orthorhombic SnV2GeH2 (Pmm2, no. 25) | PBEsol | density of states within about 0.4 eV of the Fermi level 0.567 states/eV per atom | energy of mixing from VSnH and VGeH in the P-6m2 structure 31.93 meV/atom
tetragonal Al6NbTa (P4/mmm, no. 123), V_Nb⁰, 32-atom cell | LDA | density of states within about 0.4 eV of the Fermi level 0.256 states/eV per atom
Cu3SbSe4 (I-42m), Pd substituting for Cu (site 1 of 2), 1 in 12 | PBEsol | density of states within about 0.4 eV of the Fermi level 0.429 states/eV per atom
trigonal SnWS2Se2 (P3m1, no. 156), V_S⁰ (next to 3 W), 24-atom cell | r²SCAN+rVV10 | density of states within about 0.4 eV of the Fermi level 0.296 states/eV per atom
hexagonal Al9Fe2Ba (P6/mmm, no. 191), Au_Fe, 25% Au | rSCAN | density of states within about 0.4 eV of the Fermi level 0.334 states/eV per atom
B2 PdMg | PBEsol | density of states within about 0.4 eV of the Fermi level 0.367 states/eV per atom
tetragonal Pb4C3Ge (P-4m2, no. 115), C_Pb⁰ (next to 2 C), 32-atom cell | PBEsol | density of states within about 0.4 eV of the Fermi level 0.213 states/eV per atom
monoclinic Nb3Ta2ZrN6 (Cm, no. 8) | PBEsol | density of states within about 0.4 eV of the Fermi level 0.274 states/eV per atom